When YCo2B2 (I4/mmm) is calculated with r²SCAN, the spin polarisation of the current, negative for the minority spin is 0.00 %, the lowest plasma frequency of any direction is 3.90 eV, the highest plasma frequency of any direction is 5.07 eV, the resistivity times mean free path is 14.3 10⁻¹⁶ Ω m², the resistivity times mean free path, along the best axis is 10.0 10⁻¹⁶ Ω m² and the resistivity times mean free path, along the worst axis is 18.2 10⁻¹⁶ Ω m².
When Y4TeSe3 (P63/mmc) is calculated with r²SCAN, the spin polarisation of the current, negative for the minority spin is 0.00 %, the lowest plasma frequency of any direction is 1.93 eV, the highest plasma frequency of any direction is 2.95 eV, the resistivity times mean free path is 32.0 10⁻¹⁶ Ω m², the resistivity times mean free path, along the best axis is 26.9 10⁻¹⁶ Ω m² and the resistivity times mean free path, along the worst axis is 50.9 10⁻¹⁶ Ω m².
When Sc2CoAl8 (P4/mmm) is calculated with r²SCAN, the spin polarisation of the current, negative for the minority spin is 0.00 %, the lowest plasma frequency of any direction is 2.82 eV, the highest plasma frequency of any direction is 4.88 eV, the resistivity times mean free path is 17.4 10⁻¹⁶ Ω m², the resistivity times mean free path, along the best axis is 14.1 10⁻¹⁶ Ω m² and the resistivity times mean free path, along the worst axis is 32.5 10⁻¹⁶ Ω m².
We ran r²SCAN on NaHf3N4 (P63/mmc) and found that its spin polarisation of the current, negative for the minority spin is 0.00 %, its lowest plasma frequency of any direction is 0.75 eV, its highest plasma frequency of any direction is 4.07 eV, its resistivity times mean free path is 26.1 10⁻¹⁶ Ω m², its resistivity times mean free path, along the best axis is 17.7 10⁻¹⁶ Ω m² and its resistivity times mean free path, along the worst axis is 520.1 10⁻¹⁶ Ω m².
When Ta2SiC (P63/mmc) is calculated with r²SCAN, the spin polarisation of the current, negative for the minority spin is 0.00 %, the lowest plasma frequency of any direction is 4.12 eV, the highest plasma frequency of any direction is 5.38 eV, the resistivity times mean free path is 15.5 10⁻¹⁶ Ω m², the resistivity times mean free path, along the best axis is 11.8 10⁻¹⁶ Ω m² and the resistivity times mean free path, along the worst axis is 18.4 10⁻¹⁶ Ω m².
When WC-type ZrSe (P-6m2) is calculated with r²SCAN, the spin polarisation of the current, negative for the minority spin is 0.00 %, the lowest plasma frequency of any direction is 1.00 eV, the highest plasma frequency of any direction is 1.21 eV, the resistivity times mean free path is 172.9 10⁻¹⁶ Ω m², the resistivity times mean free path, along the best axis is 154.4 10⁻¹⁶ Ω m² and the resistivity times mean free path, along the worst axis is 183.9 10⁻¹⁶ Ω m².
We ran r²SCAN on FeB-type HfSi (Pnma) and found that its spin polarisation of the current, negative for the minority spin is 0.00 %, its lowest plasma frequency of any direction is 2.85 eV, its highest plasma frequency of any direction is 3.06 eV, its resistivity times mean free path is 32.2 10⁻¹⁶ Ω m², its resistivity times mean free path, along the best axis is 29.3 10⁻¹⁶ Ω m² and its resistivity times mean free path, along the worst axis is 35.2 10⁻¹⁶ Ω m².
We ran r2SCAN+rVV10 on Sr2Pd (Pnma) and found that its spin polarisation of the current, negative for the minority spin is 0.00 %, its root-mean-square Fermi velocity is 3.94 10⁵ m/s, its lowest plasma frequency of any direction is 1.95 eV, its resistivity times mean free path is 44.8 10⁻¹⁶ Ω m², its resistivity times mean free path, along the best axis is 38.1 10⁻¹⁶ Ω m² and its resistivity times mean free path, along the worst axis is 54.8 10⁻¹⁶ Ω m².
When Li2YTa2O7 (I4/mmm) is calculated with r²SCAN, the spin polarisation of the current, negative for the minority spin is 0.00 %, the lowest plasma frequency of any direction is 0.13 eV, the highest plasma frequency of any direction is 3.43 eV, the resistivity times mean free path is 38.8 10⁻¹⁶ Ω m², the resistivity times mean free path, along the best axis is 25.9 10⁻¹⁶ Ω m² and the root-mean-square Fermi velocity is 6.19 10⁵ m/s.
When YNb2Al4 (I4/mmm) is calculated with r²SCAN, the spin polarisation of the current, negative for the minority spin is 0.00 %, the lowest plasma frequency of any direction is 3.42 eV, the highest plasma frequency of any direction is 4.18 eV, the resistivity times mean free path is 18.5 10⁻¹⁶ Ω m², the resistivity times mean free path, along the best axis is 14.2 10⁻¹⁶ Ω m² and the resistivity times mean free path, along the worst axis is 21.9 10⁻¹⁶ Ω m².
When Ir2InB2 (Cmmm) is calculated with r²SCAN, the spin polarisation of the current, negative for the minority spin is 0.00 %, the lowest plasma frequency of any direction is 4.60 eV, the highest plasma frequency of any direction is 6.91 eV, the resistivity times mean free path is 12.0 10⁻¹⁶ Ω m², the resistivity times mean free path, along the best axis is 8.6 10⁻¹⁶ Ω m² and the resistivity times mean free path, along the worst axis is 17.7 10⁻¹⁶ Ω m².
When AuTe2I (Pmma) is calculated with r2SCAN+rVV10, the spin polarisation of the current, negative for the minority spin is 0.00 %, the root-mean-square Fermi velocity is 3.74 10⁵ m/s, the lowest plasma frequency of any direction is 0.58 eV, the resistivity times mean free path is 228.7 10⁻¹⁶ Ω m², the resistivity times mean free path, along the best axis is 137.7 10⁻¹⁶ Ω m² and the resistivity times mean free path, along the worst axis is 519.9 10⁻¹⁶ Ω m².
When MgAg2In (Fm-3m) is calculated with r²SCAN, the spin polarisation of the current, negative for the minority spin is 0.00 %, the lowest plasma frequency of any direction is 7.84 eV, the highest plasma frequency of any direction is 7.84 eV, the resistivity times mean free path is 12.0 10⁻¹⁶ Ω m², the resistivity times mean free path, along the best axis is 12.0 10⁻¹⁶ Ω m² and the resistivity times mean free path, along the worst axis is 12.0 10⁻¹⁶ Ω m².
When L12 TiIr3 is calculated with r²SCAN, the spin polarisation of the current, negative for the minority spin is 0.00 %, the lowest plasma frequency of any direction is 5.88 eV, the highest plasma frequency of any direction is 5.88 eV, the resistivity times mean free path is 8.1 10⁻¹⁶ Ω m², the resistivity times mean free path, along the best axis is 8.1 10⁻¹⁶ Ω m² and the resistivity times mean free path, along the worst axis is 8.1 10⁻¹⁶ Ω m².
We ran r²SCAN on NbMoB (Cmcm) and found that its spin polarisation of the current, negative for the minority spin is 0.00 %, its lowest plasma frequency of any direction is 4.37 eV, its highest plasma frequency of any direction is 4.64 eV, its resistivity times mean free path is 13.5 10⁻¹⁶ Ω m², its resistivity times mean free path, along the best axis is 13.1 10⁻¹⁶ Ω m² and its resistivity times mean free path, along the worst axis is 14.4 10⁻¹⁶ Ω m².
When LaThPb6 (P4/mmm) is calculated with r²SCAN, the spin polarisation of the current, negative for the minority spin is 0.00 %, the lowest plasma frequency of any direction is 5.59 eV, the highest plasma frequency of any direction is 5.82 eV, the resistivity times mean free path is 12.3 10⁻¹⁶ Ω m², the resistivity times mean free path, along the best axis is 11.8 10⁻¹⁶ Ω m² and the resistivity times mean free path, along the worst axis is 13.2 10⁻¹⁶ Ω m².
We ran r²SCAN on Ag3In2 (P-3m1) and found that its spin polarisation of the current, negative for the minority spin is 0.00 %, its lowest plasma frequency of any direction is 6.30 eV, its highest plasma frequency of any direction is 6.59 eV, its resistivity times mean free path is 13.9 10⁻¹⁶ Ω m², its resistivity times mean free path, along the best axis is 13.7 10⁻¹⁶ Ω m² and its resistivity times mean free path, along the worst axis is 14.5 10⁻¹⁶ Ω m².
When ZrAl4C4 (P-3m1) is calculated with r²SCAN, the spin polarisation of the current, negative for the minority spin is 0.00 %, the lowest plasma frequency of any direction is 0.40 eV, the highest plasma frequency of any direction is 0.84 eV, the resistivity times mean free path is 204.3 10⁻¹⁶ Ω m², the resistivity times mean free path, along the best axis is 159.9 10⁻¹⁶ Ω m² and the resistivity times mean free path, along the worst axis is 459.3 10⁻¹⁶ Ω m².
When Y2Cu2Sn (P4/mbm) is calculated with r²SCAN, the spin polarisation of the current, negative for the minority spin is 0.00 %, the lowest plasma frequency of any direction is 2.80 eV, the highest plasma frequency of any direction is 5.53 eV, the resistivity times mean free path is 17.4 10⁻¹⁶ Ω m², the resistivity times mean free path, along the best axis is 9.7 10⁻¹⁶ Ω m² and the resistivity times mean free path, along the worst axis is 28.8 10⁻¹⁶ Ω m².
When CsRh2As2 (I4/mmm) is calculated with r2SCAN+rVV10, the spin polarisation of the current, negative for the minority spin is 0.00 %, the root-mean-square Fermi velocity is 5.98 10⁵ m/s, the lowest plasma frequency of any direction is 1.45 eV, the resistivity times mean free path is 27.0 10⁻¹⁶ Ω m², the resistivity times mean free path, along the best axis is 19.3 10⁻¹⁶ Ω m² and the resistivity times mean free path, along the worst axis is 137.1 10⁻¹⁶ Ω m².
When Ti4Ta3Ni (Im-3m) is calculated with r²SCAN, the spin polarisation of the current, negative for the minority spin is 0.00 %, the lowest plasma frequency of any direction is 5.21 eV, the highest plasma frequency of any direction is 5.21 eV, the resistivity times mean free path is 7.1 10⁻¹⁶ Ω m², the resistivity times mean free path, along the best axis is 7.1 10⁻¹⁶ Ω m² and the resistivity times mean free path, along the worst axis is 7.1 10⁻¹⁶ Ω m².
We ran r²SCAN on Sc3TiNi4 (P4/mmm) and found that its spin polarisation of the current, negative for the minority spin is 0.00 %, its lowest plasma frequency of any direction is 2.88 eV, its highest plasma frequency of any direction is 5.43 eV, its resistivity times mean free path is 10.3 10⁻¹⁶ Ω m², its resistivity times mean free path, along the best axis is 8.1 10⁻¹⁶ Ω m² and its resistivity times mean free path, along the worst axis is 23.4 10⁻¹⁶ Ω m².
We ran r²SCAN on MgPd3Sn (C2/c) and found that its spin polarisation of the current, negative for the minority spin is 0.00 %, its lowest plasma frequency of any direction is 4.70 eV, its highest plasma frequency of any direction is 7.00 eV, its resistivity times mean free path is 11.7 10⁻¹⁶ Ω m², its resistivity times mean free path, along the best axis is 8.9 10⁻¹⁶ Ω m² and its resistivity times mean free path, along the worst axis is 20.7 10⁻¹⁶ Ω m².
When SrRh2 (Fd-3m) is calculated with r²SCAN, the spin polarisation of the current, negative for the minority spin is 38 %, the lowest plasma frequency of any direction is 4.38 eV, the highest plasma frequency of any direction is 4.38 eV, the resistivity times mean free path is 13.3 10⁻¹⁶ Ω m², the resistivity times mean free path, along the best axis is 13.3 10⁻¹⁶ Ω m² and the resistivity times mean free path, along the worst axis is 13.3 10⁻¹⁶ Ω m².